With rev-vdW-DF2, we obtain for CCCC(C)O on the (101) face of Al/Cu-terminated θ-CuAl2 a closest C(ads)–Al(surf) contact of 1.97 angstrom, a closest C(ads)–Cu(surf) contact of 2.06 angstrom, a closest O(ads)–Al(surf) contact of 1.79 angstrom, a longest carbon-carbon bond length in the adsorbate of 1.44 angstrom and a C–O bond length in the adsorbate of 1.34 angstrom.

Calculations on C2H2 adsorbed on Al/Rh-terminated RhAl(110) precovered with 15.8 Al per nm² (1.01 nm² cell) with rev-vdW-DF2 (remark: the surface itself rearranges) yield a closest C(ads)–Al(surf) contact of 1.96 angstrom, a C–H bond length in the adsorbate of 1.10 angstrom and a C–C bond distance in the adsorbate of 1.50 angstrom.

With rev-vdW-DF2, we obtain for CH3CCH2 on Al-terminated Ni2Al3(10-11) a closest C(ads)–Al(surf) contact of 2.02 angstrom, a d_max(C-H) within the adsorbate of 1.13 angstrom and a longest carbon-carbon bond length in the adsorbate of 1.53 angstrom.

With rev-vdW-DF2, we obtain for CH3C(CH3)NH on Al-terminated NiAl(100) a closest C(ads)–Al(surf) contact of 2.13 angstrom, a closest N(ads)–Al(surf) contact of 1.96 angstrom, a C–C bond distance in the adsorbate of 1.53 angstrom and a C–N bond length in the adsorbate of 1.52 angstrom.

Calculations on CCHCHCC* on Al/Ru-terminated RuAl(110) with rev-vdW-DF2 yield a closest C(ads)–Al(surf) contact of 1.98 angstrom, a closest C(ads)–Ru(surf) contact of 1.96 angstrom, a longest carbon-carbon bond length in the adsorbate of 1.45 angstrom and a C–H bond length in the adsorbate of 1.09 angstrom.

Calculations on atomic C adsorbed on Al-terminated Al3Ti(110) precovered with 10.7 C per nm² (1.4 nm² cell) with rev-vdW-DF2 (remark: the surface itself rearranges; the layer has a lower arrangement that the search missed; may include a further rebuilding of the surface) yield a closest C(ads)–Al(surf) contact of 2.02 angstrom and a closest C(ads)–Ti(surf) contact of 2.06 angstrom.

Calculations on CH3CH(CH3)NC(CH2)NCH(CH3)CH3 adsorbed on Al/Cu-terminated η2-CuAl(001) (axes b < c < a) with rev-vdW-DF2 yield a closest C(ads)–Al(surf) contact of 2.17 angstrom, a closest N(ads)–Al(surf) contact of 1.96 angstrom, a closest N(ads)–Cu(surf) contact of 2.22 angstrom, a longest carbon-carbon bond length in the adsorbate of 1.53 angstrom and a d_max(C-N) within the adsorbate of 1.51 angstrom.